DFT (PBE) gives WTi3O8 (space group C222) a volume per atom of 12.1 Å³/atom.